| formula | symmetry | case | theory | remark | result |
|---|---|---|---|---|---|
| a-InGaZnO₄ (6.9 OH/nm²) | - | O atom (in C10H14InO4; bonded to C and In; accepting an H bond from O; one of 4 alike) of the adsorbed product of the step O-H* + In(acac)3 → O-In(acac)2* + Hacac, 0.86 nm⁻² coverage | HSE06 ΔSCF on r²SCAN+rVV10 geometries | not checked against measurements; one small patch, and a learned potential made the glass; the surface is metastable, as it has a lower form; the product may have lower forms | core-level O 1s binding-energy shift (relative to O bonded to C and In in gaseous In(acac)3) -0.29 eV |
| amorphous In-Ga-Zn oxide (In:Ga:Zn = 4:2:3) | - | O atom (neighbours Ga at 1.85 Å (which has 4 O), Ga at 1.86 Å (4 O), In at 2.19 Å (6 O)), defect-free, quenched sample 5 | r²SCAN ΔSCF | not checked against measurements; a learned potential made the glass | core-electron binding energy shift ΔCEBE of O 1s from the O mean in the defect-free film 0.10 eV |
| amorphous indium gallium oxide with an atomic In:Ga ratio of 3:1 | - | O atom (neighbours Ga at 1.82 Å (which has 4 O), In at 2.05 Å (5 O), In at 2.22 Å (7 O); 2.52 Å from the defect) at an O vacancy holding two H (charge 0; as two H on metals; the missing O was bonded to 1 In and 2 Ga; nearest metals Ga at 1.8 Å, In at 2.2 Å, Ga at 2.5 Å, Ga at 2.9 Å and Ga at 3.5 Å) | LAK ΔSCF on r²SCAN geometries | not checked against measurements; a learned potential made the glass | core-electron binding energy shift ΔCEBE of O 1s from the O mean in the defect-free film -0.22 eV |
| rutile germanium dioxide | - | silicon-on-germanium substitution, charge 0, atom: O with 1 Si at 1.85 Å and 2 Ge at 1.90 Å, 1.8 Å from the defect | r²SCAN ΔSCF | such values missed their lab check | O 1s core-level binding energy shift from the defect-free crystal -0.01 eV; initial-state contribution to the O 1s core-level shift relative to the perfect crystal -0.10 eV; screening contribution to the O 1s binding-energy shift with respect to the pristine crystal 0.09 eV |
| (010)-oriented monoclinic HfO₂ between two (001)-oriented TiN electrodes with O added at an areal density of 7.5 nm⁻² | - | O atom (bonded to 4 Hf at 2.13 to 2.37 Å; 2.0 Å from the defect's centre; 4.5 Å into the monoclinic HfO2(010) from the electrode's outer plane) at an O vacancy (4.4 Å into the monoclinic HfO2(010) from the electrode's outer plane) in a stack | LAK ΔSCF on r²SCAN geometries | atoms' shifts narrowly missed their lab check; one small model of the interface | E_B(O 1s, with defect) − E_B(O 1s, same atom without defect) 0.77 eV |
| Al-doped HfO₂/SiO₂/Si(001) | - | O atom (bonded to 1 Si at 1.64 Å and 2 Hf at 2.07 to 2.31 Å; 1.4 Å into the amorphous HfO2 from the SiO2/HfO2 interface nearest the channel's upper face) in a stack | PBEsol ΔSCF on HSE06 geometries | atoms' shifts narrowly missed their lab check; one small model of the interface; a final state kept from drawing electrons into an empty level; includes this model's interface dipole | O 1s binding energy shift with respect to the average peak position within the amorphous SiO₂ on the upper surface of the channel -0.22 eV; initial-state O 1s CLS vs. the mean line inside a-SiO₂ on the upper channel face 0.54 eV; final-state (FS) part of the oxygen 1s photoemission shift, measured from the average line inside the amorphous SiO₂ atop the channel -0.76 eV |
| α-quartz silica | P3₂21 | tin-on-silicon substitution paired with hydrogen in an interstitial position, charge +1, atom: O with 1 H at 1.00 Å, 1 Si at 1.71 Å and 1 Sn at 2.09 Å, 1.0 Å from the defect | HSE06 ΔSCF on r²SCAN geometries | such values missed their lab check | O 1s core-level binding energy shift from the defect-free crystal 3.11 eV |
| m-zirconia | - | scandium-on-zirconium substitution, charge -1, atom: O with 2 Zr at 2.03 to 2.12 Å and 1 Sc at 2.07 Å, 2.1 Å from the defect | PBEsol ΔSCF on r²SCAN geometries | such values missed their lab check | ΔE_B(O 1s) relative to the same site in the perfect lattice -0.45 eV; O 1s XPS chemical shift vs. the mean of all oxygen sites in the defect-free crystal -0.67 eV |